Simulation summary

| crystal | symmetry | experimental value | theory | result |
|---|---|---|---|---|
| AlCrO4Zn | Imma | - | r2SCAN+U | calculated density 5.01 g cm⁻³ |
| monoclinic yttrium orthoniobate | - | density 5.57 g/cm³ (β-fergusonite, calculated from cell) | r2SCAN meta-GGA | calculated density 5.53 g cm⁻³; formation energy ΔEcp relative to the most competing phases -113 meV atom⁻¹; energy of cohesion 7.12 eV atom⁻¹ |
| Al6Cu7GaO14 | P63/m | - | r2SCAN meta-GGA | calculated density 5.32 g cm⁻³; formation energy ΔEcp relative to the most competing phases 4 meV atom⁻¹; energy of cohesion 5.44 eV atom⁻¹ |
| Mg6CdMnGa8Al8O32 | P1 | - | PBE0 | calculated density 4.82 g cm⁻³; formation energy ΔEcp relative to the most competing phases 22 meV atom⁻¹ |
| YNi48Rh15 | P-6m2 | - | r2SCAN meta-GGA | calculated density 9.91 g cm⁻³; formation energy ΔEcp relative to the most competing phases 58 meV atom⁻¹; energy of cohesion 4.81 eV atom⁻¹; total DOS at the Fermi energy 1.32 per eV per atom |
| CsO8P2Ta | P-3 | - | r2SCAN+rVV10 | calculated density 4.32 g cm⁻³; formation energy ΔEcp relative to the most competing phases -23 meV atom⁻¹; energy of cohesion 5.97 eV atom⁻¹ |
| Mg2PtAu | P4/mmm | - | r2SCAN meta-GGA | calculated density 11.13 g cm⁻³; formation energy ΔEcp relative to the most competing phases 20 meV atom⁻¹; energy of cohesion 3.87 eV atom⁻¹; total DOS at the Fermi energy 0.26 per eV per atom |
| Ge2Ni3Si | P21/c | - | DFT (PBEsol) | calculated density 7.63 g cm⁻³; formation energy ΔEcp relative to the most competing phases 11 meV atom⁻¹; total DOS at the Fermi energy 0.28 per eV per atom |
| TlInCl2 | Amm2 | - | r2SCAN+rVV10 | calculated density 5.61 g cm⁻³; formation energy ΔEcp relative to the most competing phases 27 meV atom⁻¹; energy of cohesion 3.01 eV atom⁻¹ |
| IrMgNbZn | F-43m | - | r2SCAN meta-GGA | calculated density 9.97 g cm⁻³; energy of cohesion 4.58 eV atom⁻¹ |
| CuMg14BS16 | Cm | - | r2SCANh | calculated density 2.24 g cm⁻³; formation energy ΔEcp relative to the most competing phases 76 meV atom⁻¹ |
| Zr4NbAgIn2 | I4/mcm | - | r2SCAN meta-GGA | calculated density 7.69 g cm⁻³; energy of cohesion 4.81 eV atom⁻¹; total DOS at the Fermi energy 0.701 per eV per atom |
| K2O8P2V | P-3 | - | r2SCAN+U | calculated density 2.80 g cm⁻³; formation energy ΔEcp relative to the most competing phases 28 meV atom⁻¹ |
| AlNZr6 | R-3 | - | r2SCAN meta-GGA | calculated density 6.10 g cm⁻³; formation energy ΔEcp relative to the most competing phases 96 meV atom⁻¹; energy of cohesion 5.90 eV atom⁻¹; total DOS at the Fermi energy 0.87 per eV per atom |
| BiNaTe2 | Fd-3m | - | r2SCAN+rVV10 | calculated density 6.30 g cm⁻³; formation energy ΔEcp relative to the most competing phases -60 meV atom⁻¹; energy of cohesion 2.81 eV atom⁻¹ |
| CsPd4Ga3 | P4/mmm | - | r2SCAN+rVV10 | calculated density 7.40 g cm⁻³; formation energy ΔEcp relative to the most competing phases 155 meV atom⁻¹; energy of cohesion 3.88 eV atom⁻¹; total DOS at the Fermi energy 0.23 per eV per atom |
| Ca2FeO6Ta | P21/c | - | r2SCAN+U | calculated density 5.86 g cm⁻³; formation energy ΔEcp relative to the most competing phases -22 meV atom⁻¹ |
| BCoNi | P4/mbm | - | r2SCAN meta-GGA | calculated density 8.29 g cm⁻³; formation energy ΔEcp relative to the most competing phases 24 meV atom⁻¹; energy of cohesion 5.41 eV atom⁻¹; total DOS at the Fermi energy 0.54 per eV per atom |
| GeAs | R-3 | GeAs (tetragonal high-pressure phase (distorted NaCl), quenched, I4mm): density 6.1 g/cm³ (X-ray density) | r2SCAN meta-GGA | calculated density 3.25 g cm⁻³; formation energy ΔEcp relative to the most competing phases 27 meV atom⁻¹; energy of cohesion 3.41 eV atom⁻¹ |
| magnesium indium selenide | Imma | - | r2SCAN+rVV10 | calculated density 5.31 g cm⁻³; formation energy ΔEcp relative to the most competing phases 10 meV atom⁻¹; energy of cohesion 3.46 eV atom⁻¹ |
| BaCuP | P63/mmc | - | r2SCAN+rVV10 | calculated density 5.58 g cm⁻³; energy of cohesion 4.20 eV atom⁻¹; total DOS at the Fermi energy 0.113 per eV per atom |
| I3KP2Sr4 | P-3m1 | - | r2SCAN meta-GGA | calculated density 3.80 g cm⁻³; formation energy ΔEcp relative to the most competing phases 13 meV atom⁻¹; energy of cohesion 3.53 eV atom⁻¹ |
| TaO(PO4) | Pna21 | - | r2SCAN meta-GGA | calculated density 4.78 g cm⁻³; energy of cohesion 6.43 eV atom⁻¹ |
| Mo9HgB9 | Imma | - | r2SCAN meta-GGA | calculated density 9.26 g cm⁻³; formation energy ΔEcp relative to the most competing phases 41 meV atom⁻¹; energy of cohesion 6.08 eV atom⁻¹; total DOS at the Fermi energy 0.30 per eV per atom |